CdHg3SeTe3 in Amm2, Cu_Hg defect (next to 1 Se and 3 Te), 1 out of 12
functional: HSE06
remark: doubtful: it includes the strain energy of another functional's geometry
substitution energy E_sub: 0.62 eV